First-principles data

Ni2CuAgSn2 in Amm2 was studied in r2SCAN, where its density of states N(E) averaged over approximately EF ± 0.4 eV equals 0.487 states/eV per atom. Ag substituting for Au (next to 2 Au, 2 In and 6 Ni) in Ni2Au2In in C2/c (1 in 12) was studied in r2SCAN, where its density of states N(E) averaged over approximately EF ± 0.4 eV equals 0.611 states/eV per atom.